DFT results

According to SevenNet-0 (machine-learned potential), the Vac_Y⁰ defect in Al5CoY in P4/mmm (28-atom supercell, referenced to the pure elements) has an E_form of 2.2 eV.